According to HSE06, Lu2Cu2SrPbSe6 (space group Amm2) (remark: doubtful: it includes the strain energy of another functional's geometry) has an energy of mixing from LuCuPbSe3 and LuCuSrSe3 in the Cmcm structure of -1.312 meV/atom.